* Nb(110)/ZrO2(001) (baddeleyite type) interface: r2SCAN+rVV10 (remark: this method failed a lab check: a work of adhesion's change between two substrates) work of separation 2.42 J/m², work of adhesion (at most twice the metal's surface energy) 2.42 J/m², contact angle 91.3 degrees
* P63mc GaN(10-10) with a Fm-3m ZrN(100) overlayer: r2SCAN+rVV10 shortest distance across 2.12 Å, interface dipole -2.62 eV